Within r2SCAN molecular dynamics, one impact of a neutral 5 eV H atom on bare Si(100), with buckled dimers (p(2×2)) (incident along the normal, aimed at a point 0.1 Å from the highest Si atom, on a line that passes 0.10 Å from Si at the top and 1.82 Å from Si 1.4 Å below the top, slab at 0 K, depths below the host's highest atom, negative above it) (remark: one trajectory, not a mean) is found to have a depth of the projectile (at 10.5 fs) of -1.90 Å, a depth of the projectile (at 12.5 fs) of -2.51 Å and a depth of the projectile (at 14.7 fs) of -3.13 Å.
One impact of a neutral 14.3 eV Xe atom on clean Pt(111) (polar angle of incidence 45°, impact parameters of 1.08 Å and 1.87 Å with respect to two first-layer Pt atoms, surface temperature 0 K, depth counted downward from the top host atom) was studied in r2SCAN molecular dynamics (remark: one trajectory, not a mean), where its depth of the projectile (at 1.3 fs) equals -4.23 Å, its depth of the projectile (at 16.5 fs) equals -3.73 Å, its depth of the projectile (at 30.6 fs) equals -3.27 Å, its depth of the projectile (at 44.8 fs) equals -2.81 Å, its depth of the projectile (at 59 fs) equals -2.35 Å and its depth of the projectile (at 73.9 fs) equals -1.93 Å.
Within r2SCAN molecular dynamics, one impact of a neutral 50 eV Ar atom on clean W(110) (perpendicular incidence, nominal impact point 0.1 Å from the topmost W, incidence axis 0.10 Å from W in the top layer and 1.48 Å from W 2.1 Å below that layer, Ts = 0 K, depth zero at the host's topmost atom and increasing into the bulk) (remark: one trajectory, not a mean) is found to have a depth of the projectile (at 27.1 fs) of -1.51 Å, a depth of the projectile (at 33.6 fs) of -2.16 Å, a depth of the projectile (at 39.7 fs) of -2.80 Å, a depth of the projectile (at 45.8 fs) of -3.43 Å and a depth of the projectile (at 51.8 fs) of -4.07 Å.
One impact of a neutral 5 eV Ar atom on graphite(0001) surface (polar angle of incidence 45°, impact parameters of 1.42 Å and 0.43 Å with respect to two first-layer C atoms, surface temperature 0 K, depth counted downward from the top host atom) was studied in r2SCAN molecular dynamics (remark: one trajectory, not a mean), where its depth of the projectile (at 98.8 fs) equals -2.54 Å, its depth of the projectile (at 117 fs) equals -2.87 Å, its depth of the projectile (at 135.2 fs) equals -3.22 Å, its depth of the projectile (at 153.3 fs) equals -3.56 Å and its depth of the projectile (at 171.5 fs) equals -3.90 Å.